DFT results

PBEsol ΔSCF on r2SCAN+rVV10 geometries gives a surface Co atom (bonded to 9 Co, and to Si of the adsorbate; 0.1 Å above the adsorbate-free surface's top heavy atom; one of 2 alike) beside reacted SiHMe3 (split into C3H9Si (on Co) and H (on Co)) on adsorbate-free Co (0001) facet (adsorption density 1.19 nm⁻²) (remark: its lab check passed, but had no case like this; its calibration, in a metal, may not carry over; other products may be lower; about the mean of a spin-split line) an E_B(Co 2p3/2) (E_F = 0, calibrated to one experimental line) of 778.16 eV.